DFT results

According to DFT-r2SCAN, Fe2Se3 (Imm2) has a largest atomic moment of 3.39 μB, a magnetisation of 0.00 T and a lead of parallel spins over the best other order of -502.7 meV per magnetic atom.